Calculated properties

| formula | space group | functional | distance to the convex hull [meV/atom] | cohesive energy per atom [eV/atom] | mass per unit volume [g cm⁻³] | formation energy with SOC [eV/atom] |
|---|---|---|---|---|---|---|
| AcAlMoO6 | P312 | DFT-r2SCAN | 53 | 6.27 | 6.20 | -2.960 |